At the transition-state theory on HSE06-D3(BJ)//r²SCAN+rVV10 level, the reaction [C2H3O2]* + Hf(NEtMe)4 → NEtMe* + [C2H3O2]Hf(NEtMe)3 (Hf(NEtMe)4 = tetrakis(ethylmethylamido)hafnium) at a full inhibitor layer of acetic acid (bound by AcOH + OH* → C2H3O2* + H2O; 3.4 per nm²) on a-SiO2 with a surface OH coverage of 4.1 per nm² (supercell area 1.45 nm², p_gas = 10 Pa) (remark: not checked against measurements; an unconfirmed saddle; one patch of a glass that a learned potential made; the slab has a lower form; with estimated vibrations) shows a lg(r_net / s⁻¹) per site, competing pathways excluded, T = 150 °C of -7.8, a lg(r_net / s⁻¹) per site, competing pathways excluded, T = 250 °C of -7.8 and a lg(r_net / s⁻¹) per site, competing pathways excluded, T = 350 °C of -7.8. According to transition-state theory on rev-vdW-DF2//r²SCAN+rVV10, the reaction [C2H3O2]* + Mo(C6H6)2 → [C2H3O2]Mo(C6H6)* + C6H6 at a full inhibitor layer of acetic acid (bound by AcOH → C2H3O2* + ½ H2; 7.4 per nm²) on clean W(110) surface (supercell area 1.48 nm², p_gas = 10 Pa) (remark: not checked against measurements; a lower path may exist; a structure isn't fully relaxed; from a constrained structure, not a true saddle; with estimated vibrations) has a lg(r_net / s⁻¹) per site, competing pathways excluded, T = 150 °C of -24.9, a lg(r_net / s⁻¹) per site, competing pathways excluded, T = 250 °C of -20.2 and a lg(r_net / s⁻¹) per site, competing pathways excluded, T = 350 °C of -17.1. At the transition-state theory on optB88-vdW//r²SCAN+rVV10 level, the reaction [C2H3O2]* + MoOF4 → F* + [C2H3O2]MoOF3* at a full inhibitor layer of acetic acid (bound by AcOH + OH* → C2H3O2* + H2O; 5.4 per nm²), less one molecule per cell, on a-Al2O3 with a surface OH coverage of 7.2 per nm² (supercell area 1.11 nm², p_gas = 10 Pa) (remark: not checked against measurements; an unconfirmed saddle; in the adsorbed product the ligand only bridges to the surface; one patch of a glass that a learned potential made; the product can fall back, so it assumes a further step that takes 1 s; the reference layer relaxed to a lower form; the slab has a lower form; with estimated vibrations) shows a lg(r_net / s⁻¹) per site, competing pathways excluded, T = 250 °C of -6.7, a lg(r_net / s⁻¹) per site, competing pathways excluded, T = 400 °C of -8.3 and a lg(r_net / s⁻¹) per site, competing pathways excluded, T = 550 °C of -9.4. At the transition-state theory on r²SCAN+rVV10 level, the reaction N-H* + HfCp2Cl2 → N-Hf(C5H5)Cl2* + CpH (HfCp2Cl2 = dichlorobis(cyclopentadienyl)hafnium) on a-Si3N4 surface bearing 4.3 NH2 groups and 4.3 NH groups per nm² (supercell area 1.16 nm², p_gas = 10 Pa) (remark: this method missed its lab check on sticking probabilities; a higher saddle may lie on the way; its edge-sharing tetrahedra may be unusually reactive; one patch of a glass that a learned potential made; the adsorbed and transition states count from slightly different forms of the surface; the slab has a lower form; with estimated vibrations) shows a lg(r_net / s⁻¹) per site, competing pathways excluded, T = 150 °C of -12.4, a lg(r_net / s⁻¹) per site, competing pathways excluded, T = 250 °C of -10.5, a lg(r_net / s⁻¹) per site, competing pathways excluded, T = 350 °C of -9.2 and a lg(r_net / s⁻¹) per site, competing pathways excluded, T = 450 °C of -8.2. At the transition-state theory on optB88-vdW//r²SCAN+rVV10 level, the reaction HfCp(OMe)3 → C8H13HfO3* + H* (by C-H scission; HfCp(OMe)3 = (cyclopentadienyl)trimethoxohafnium) at a full inhibitor layer of acetylacetone (enol) (bound by Hacac → C5H7O2* + ½ H2; 2.5 per nm²) on bare Ru(0001) (1.57 nm² cell, gas at 10 Pa) (remark: not checked against measurements; assumes that the H is carried off; the inhibitors move aside, over an unknown barrier; with estimated vibrations) shows a lg(r_net / s⁻¹) per site, competing pathways excluded, T = 150 °C of -7.9, a lg(r_net / s⁻¹) per site, competing pathways excluded, T = 250 °C of -7.6 and a lg(r_net / s⁻¹) per site, competing pathways excluded, T = 350 °C of -7.3.